At the binary-encounter-Bethe (BEB) theory on Hartree-Fock orbitals with an ωB97M-V threshold level, gaseous GeEtCl3 (name: trichloro(ethyl)germane) (remark: this method missed its lab check) shows a σ_max (total electron-impact ionization) of 16.9 Å². At the binary-encounter-Bethe (BEB) theory on Hartree-Fock orbitals with an ωB97M-V threshold level, gaseous Si(OH)2 (name: dihydroxosilicon) (remark: this method missed its lab check) shows a σ_max (total electron-impact ionization) of 6.37 Å². According to binary-encounter-Bethe (BEB) theory on G0W0 levels//ωB97X-D3(BJ), gaseous Fe(CO)3(NH3) (name: amminetricarbonyliron) (remark: not checked against measurements) has a σ_max (total electron-impact ionization) of 17.5 Å² and an electron energy E_max at peak ionization cross section of 93 eV. At the binary-encounter-Bethe (BEB) theory on Hartree-Fock orbitals with an ωB97M-V threshold level, gaseous B(tBu)Cl2 (name: (tert-butyl)dichloroborane) (remark: this method missed its lab check) shows a σ_max (total electron-impact ionization) of 18.0 Å². According to binary-encounter-Bethe (BEB) theory on G0W0 levels//ωB97X-D3(BJ), gaseous CH2=NH (name: methanimine) (remark: this method missed its lab check) has a σ_max (total electron-impact ionization) of 4.87 Å². According to binary-encounter-Bethe (BEB) theory on Hartree-Fock orbitals with an ωB97M-V threshold, gaseous SnEt4 (name: tetraethyltin) (remark: this method missed its lab check) has a σ_max (total electron-impact ionization) of 27.1 Å². According to binary-encounter-Bethe (BEB) theory on G0W0 levels//ωB97X-D3(BJ), gaseous CBrI (name: bromoiodomethylene) (remark: this method missed its lab check) has a σ_max (total electron-impact ionization) of 11.7 Å². According to binary-encounter-Bethe (BEB) theory on G0W0 levels//ωB97X-D3(BJ), gaseous ZrCl3(NiPr2) (name: trichloro(diisopropylamido)zirconium) (remark: not checked against measurements) has a σ_max (total electron-impact ionization) of 33.9 Å² and an electron energy E_max at peak ionization cross section of 72 eV. According to binary-encounter-Bethe (BEB) theory on G0W0 levels//ωB97X-D3(BJ), gaseous Co(EtCp)H (name: (ethylcyclopentadienyl)hydridocobalt) (remark: not checked against measurements) has a σ_max (total electron-impact ionization) of 20.9 Å² and an electron energy E_max at peak ionization cross section of 80 eV. According to binary-encounter-Bethe (BEB) theory on Hartree-Fock orbitals with an ωB97M-V threshold, gaseous Zn(SH)2 (name: bis(sulfanyl)zinc) (remark: this method missed its lab check) has a σ_max (total electron-impact ionization) of 10.8 Å². At the binary-encounter-Bethe (BEB) theory on Hartree-Fock orbitals with an ωB97M-V threshold level, gaseous BI (name: boron monoiodide) (remark: this method missed its lab check) shows a σ_max (total electron-impact ionization) of 7.33 Å². At the binary-encounter-Bethe (BEB) theory on G0W0 levels//ωB97X-D3(BJ) level, gaseous (CH2SiH2)3 (name: 1,3,5-trisilacyclohexane) (remark: this method missed its lab check) shows a σ_max (total electron-impact ionization) of 21.0 Å².